CsAuTe (P-6m2) | r²SCAN+rVV10 | ρ_calc 7.09 g/cm^3 | ΔE vs. competing phases 25 meV per atom | cohesive energy 3.13 eV per atom | D(EF) 0.03 per eV per atom
demicheleite-(I) (BiSI) (Pnma) | r²SCAN+rVV10 | ρ_calc 6.59 g/cm^3 | ΔE vs. competing phases -21 meV per atom | cohesive energy 2.86 eV per atom; vs experimental value: density = 6.75 g/cm³ (paraelectric phase I, X-ray density)
HO₃RbTe (P1) | r2SCAN | ρ_calc 3.89 g/cm^3 | ΔE vs. competing phases 36 meV per atom | cohesive energy 3.64 eV per atom
La2ReO5 (I4/m) | r2SCAN | ρ_calc 7.49 g/cm^3 | ΔE vs. competing phases -48 meV per atom | cohesive energy 6.77 eV per atom
CsCoTi2O6 (P-31m) | r2SCAN | ρ_calc 4.06 g/cm^3 | ΔE vs. competing phases 37 meV per atom | cohesive energy 5.80 eV per atom
GeSbTe₃ (R3̄) | r²SCAN+D4 | ρ_calc 5.79 g/cm^3 | ΔE vs. competing phases -28 meV per atom
FK₂NbO₃ (I4mm) | r²SCAN+rVV10 | ρ_calc 3.74 g/cm^3 | ΔE vs. competing phases 4 meV per atom | cohesive energy 5.45 eV per atom
C₅Nb₄Sc (I4/m) | r2SCAN | ρ_calc 6.96 g/cm^3 | ΔE vs. competing phases 1 meV per atom | cohesive energy 7.50 eV per atom | D(EF) 0.27 per eV per atom
CdRh₂Sn (Fm3̄m) | PBEsol | ρ_calc 11.30 g/cm^3 | D(EF) 0.77 per eV per atom
ordered LiBr₀.₅Cl₀.₅ (R3̄m) | r²SCAN+D4 | ρ_calc 2.92 g/cm^3 | ΔE vs. competing phases 11 meV per atom
BaFS₂Sb (Pmn2₁) | r²SCAN+rVV10 | ρ_calc 4.59 g/cm^3 | ΔE vs. competing phases 43 meV per atom | cohesive energy 4.37 eV per atom
YZn₁₂ (I4/mmm) | r²SCAN+rVV10 | ρ_calc 7.50 g/cm^3 | ΔE vs. competing phases 0 meV per atom | cohesive energy 2.11 eV per atom | D(EF) 0.18 per eV per atom
LuSc3Sn3 (R3c) | r2SCAN | ρ_calc 6.43 g/cm^3 | ΔE vs. competing phases 38 meV per atom | cohesive energy 4.46 eV per atom | D(EF) 0.16 per eV per atom
C₂ThZn₂ (P3̄m1) | r2SCAN | ρ_calc 9.01 g/cm^3 | cohesive energy 4.80 eV per atom
La₂Se₄Sn (I2₁2₁2₁) | r²SCAN+rVV10 | ρ_calc 6.31 g/cm^3 | ΔE vs. competing phases 39 meV per atom | cohesive energy 5.03 eV per atom
PtUO4 (C2/m) | r²SCAN+D4 | ρ_calc 9.33 g/cm^3